When AlClF on Al-terminated D0₂₃-ZrAl3(110) is calculated with rev-vdW-DF2, the minimum adsorbate–surface Al–Zr distance is 2.74 Å, the shortest bond from adsorbate Al to surface Al is 2.81 Å, the minimum adsorbate–surface F–Al distance is 1.91 Å, the r(Al–Cl) within the adsorbate is 2.13 Å and the r(Al–F) within the adsorbate is 1.84 Å.